orthorhombic Ba₂IrPtIn₄ (space group Amm2, no. 38) / PET-OMat-S (machine-learned potential) / K0 47 GPa
ZrSnS4 (space group P-4m2), -1% uniaxial strain along [001] / r²SCAN / energy difference ΔE with respect to the unstrained lattice 0.404 meV atom⁻¹ / uniaxial stress σ (positive in tension) -0.511 GPa
cubic ZrTiCo₂ (space group Fm3̄m, no. 225) / PBEsol+DMFT / largest lasting magnetic moment of any d shell in the paramagnetic regime 0.505 Bohr magnetons / largest equal-time local magnetic moment of any d shell 1.616 Bohr magnetons / m*/m_band 1.734
tetragonal Cd₂SeO (space group P4̄m2, no. 115) / PBEsol+U / Hill shear modulus 13.64 GPa / Young's modulus (Voigt–Reuss–Hill average) 38.39 GPa / elastic constant C11 108.0 GPa / elastic constant C12 75.36 GPa / elastic constant C13 63.71 GPa / elastic constant C33 62.71 GPa